Compound  Theory  Remark  n(1550 nm)
amorphous Ge47Sb23Se30  r²SCAN with HSE06's shift  a learned potential made the glass  4.727